DFT results

Lead at the hafnium position (site 2 of 2) in Hf3Ti4N7 (R-3m, No. 166) (16.7% Pb doping) was studied in r²SCAN (remark: doubtful: the cells may differ in a second way, such as a distortion that only some of them made, so their differences needn't come from the stated change), where its average distance from the dopant site to its 6 nearest neighbors equals 2.914 Å.

Within r²SCAN, germanium at the tin position (site 2 of 2) in MgSn4Se5 (C2/m, No. 12) (substituted fraction x = 1/12) (remark: doubtful: a reported test of magnetic order or of stability may not show what is said of it) is found to have an average distance from the dopant site to its 6 nearest neighbors of 2.992 Å.